crystal	case	functional	remark	energy of the heaped or upright form less the flat-lying form [eV]
Ni ad-cluster of 6 atoms on Pt(111)	prior to any reaction with the substrate	r²SCAN+rVV10	this method missed its lab check	1.12
4-atom Au nanocluster on β-Si3N4(10-10) whose surface holds 4.5 NH2 and 4.5 NH per nm²	prior to any reaction with the substrate	GGA-PBEsol	the same calculation in r2SCAN+rVV10 missed its lab check; may include a change of the surface itself	0.23